crystal & space group & method & result \\
\hline
Mg4Rh2SnGe & P-6m2 & r²SCAN & C11 191 GPa; C12 102 GPa; C13 41.8 GPa; C33 124 GPa; C44 47.2 GPa \\
cubic Ga₇Sc & Fm3̄m, No. 225 & r²SCAN & C11 99.6 GPa; C12 54.3 GPa; C44 8.0 GPa \\
Ca2ZrWO6 & P21/c & r²SCAN+U & C44 78.7 GPa; C55 57.1 GPa; C66 106 GPa; C15 3.9 GPa; C25 3.7 GPa; C35 7.0 GPa \\
monoclinic ordered Y₃SiTe₁.₅Se₀.₅ & C2/m, No. 12 & r²SCAN+rVV10 & C44 71.5 GPa; C55 38.2 GPa; C66 33.8 GPa; C15 16.3 GPa; C25 -9.7 GPa; C35 -7.8 GPa \\
triclinic copper metavanadate & P1̄, No. 2 & r²SCAN & C11 220 GPa; C12 24.4 GPa; C13 63.4 GPa; C22 88.2 GPa; C23 25.2 GPa; C33 105 GPa \\
monoclinic IrRhLa₃ & C2/m, No. 12 & r²SCAN & C44 22.9 GPa; C55 18.2 GPa; C66 16.1 GPa; C15 2.4 GPa; C25 1.2 GPa; C35 -5.2 GPa \\
monoclinic magnesium gallate & Cm, No. 8 & r²SCAN & C11 329 GPa; C12 127 GPa; C13 108 GPa; C22 346 GPa; C23 109 GPa; C33 358 GPa \\
monoclinic TiCs₃Br₆ & C2/c, No. 15 & r²SCAN+U+rVV10 & C11 16.2 GPa; C12 8.4 GPa; C13 9.0 GPa; C22 27.2 GPa; C23 12.1 GPa; C33 19.8 GPa \\
cubic MnCo₃Te₄ & P4̄3m, No. 215 & r²SCAN & C11 44.2 GPa; C12 17.9 GPa; C44 21.9 GPa \\
monoclinic PaPdLiTe₃ & P2₁/m, No. 11 & r²SCAN+rVV10 & C44 21.8 GPa; C55 16.2 GPa; C66 28.4 GPa; C15 -9.0 GPa; C25 -2.6 GPa; C35 -8.7 GPa \\
monoclinic HfMnSe₄ & P2/m, No. 10 & r²SCAN+rVV10 & C46 4.2 GPa \\
monoclinic Zn₆Pt₂Rh & C2/m, No. 12 & r²SCAN & C46 -4.5 GPa \\
monoclinic CdCu₂GeTe₃Se & Cm, No. 8 & r²SCAN+rVV10 & C11 94.1 GPa; C12 30.1 GPa; C13 48.0 GPa; C22 96.1 GPa; C23 47.2 GPa; C33 73.0 GPa \\
tetragonal Pd₆SrAs₂ & P4/mmm, No. 123 & r²SCAN & C11 147 GPa; C12 12.7 GPa; C13 76.2 GPa; C33 91.6 GPa; C44 46.5 GPa; C66 5.1 GPa \\
orthorhombic Ga₂RuY & Pnma, No. 62 & r²SCAN & C44 64.9 GPa; C55 16.6 GPa; C66 59.5 GPa \\
C5H3AgO3 & P21/c & r²SCAN+rVV10 & C44 17.3 GPa; C55 8.6 GPa; C66 10.9 GPa; C15 10.7 GPa; C25 -1.4 GPa; C35 -1.5 GPa \\